crystal  case  functional  remark  Ga 2p core-level binding energy shift relative to the Ga average in the defect-free film [eV]
amorphous form of InGaZnO4  Ga atom (neighbours O at 1.82, 1.86 and 1.87 Å; H at 1.60 Å; nearest metal Ga at 3.14 Å; 1.6 Å from the defect) at an O vacancy holding two H (charge 0; as two H on metals; the missing O was bonded to 1 In, 1 Ga and 1 Zn; nearest metals Ga at 1.8 Å, Zn at 2.2 Å, In at 2.3 Å, Zn at 2.8 Å and Ga at 3.6 Å)  r²SCAN ΔSCF  not checked against measurements; a learned potential made the glass; includes a lasting rearrangement of the glass  0.27